| Crystal | Space group | Functional | Static dielectric constant |
|---|---|---|---|
| Na2SnF6 (sodium hexafluorostannate(IV)) | P-31m, #162 | r2SCAN+D3(BJ)-ATM | 5 |
| K2LiScI6 (potassium lithium scandium iodide) | I4/m, #87 | GGA-PBEsol | 16 |